Cd$_{2}$HgTe$_{2}$Se in Cmc2$_{1}$, #36, lithium incorporated on the cadmium sublattice | r2SCAN+rVV10 with HSE06 band edges | charge-state transition level (-/0) referenced to the VBM 0.03 eV | charge-state transition level (-/0) under the CBM 0.98 eV